Computed values

AlB2P2Sb (space group #156) by DFT (PBE) (remark: without LO-TO splitting) → highest optical phonon frequency at Γ 693 cm⁻¹
Al5W (space group #182), +1.6% axial strain in the [0001] direction by DFT (LDA) → average volume per atom 15 A^3/atom
Li6NbAsO8 (space group P2) by SevenNet-l3i5 (machine-learned potential) → VRH shear modulus G 49.01 GPa, Young's modulus E in the Hill approximation 123.8 GPa, Voigt-Reuss-Hill Poisson ratio ν_VRH 0.264, isotropic aggregate VP 6.364 km/s, aggregate shear-wave velocity VS 3.607 km/s, θD from elastic constants 567.9 K
Y2CdSe4 (space group Fd-3m), at 1.5 GPa by PET-MAD-S 1.6 (machine-learned potential) → relative enthalpy ΔH vs. the P3m1 polymorph -394.3 meV per atom
MoO3, sheet, +1.6% biaxial strain in its plane by TPSS → electron affinity (EA) 6.4 eV
Mn3CdTe4 (space group #160), +2.4% (0001) biaxial strain by DFT (PBE) → magnetic moment per atom 1.9 μ_B/atom
Cu3VO4 (copper(I) vanadate) (space group #121), +2% axial strain in the [100] direction by DFT (PBE) → unit-cell parameter c 9.003 Å, ρ 5.319 g cm⁻³, mean nearest-neighbor separation 1.878 Å, d_min(V–first shell) 1.778 Å, distance from V to its farthest first-shell neighbor 1.778 Å, mean lateral strain ε_lat -0.986 %
ReMoSe4, two-dimensional crystal, lattice parameters set to MoReS4 values by DFT (PBE) → electronic density of states near the Fermi level (within about 0.2 eV) 0.371 states/eV per atom